Calculated properties

We ran GGA-PBEsol on Ti$_{4}$GeSi$_{7}$ in C2 (+3.6% shear strain between [001] and [010]) and found that its computed band gap is 0.00 eV.